{"compound": "H-terminated Ge(100)-(2×1) with one H per dimer atom", "system": "reaction Ge-H* + InMe3 → Ge-InMe2* + CH4 (ligand exchange on a hydrogen-ended surface), 1.28 nm² cell", "method": "r²SCAN+rVV10", "length of the new In-Ge bond in the product [Å]": 2.64}